crystal; space group; case; theory; remark; E_form [eV]
InGa3Al2N6; R3; neutral vacant nitrogen site (Va_{N}) (site 1 of 4), 24-atom cell, from the pure elements; PBE; doubtful: it includes the strain energy of another functional's geometry; 3.72
α-cristobalite silicon(IV) oxide; -; neutral vacant silicon site (Va_{Si}), 24-atom cell, O-rich; PBEsol; -; 7.39
InAlN2; P3m1; neutral vacant nitrogen site (Va_{N}) (next to 3 Al and 1 In), 36-atom cell, from the pure elements; WC; doubtful: it includes the strain energy of another functional's geometry; 4.34
SnGeSSe3; P3m1; neutral germanium self-interstitial (Ge_{i}), 24-atom cell, from the pure elements; revPBE+D3(BJ); doubtful: it includes the strain energy of another functional's geometry; -0.37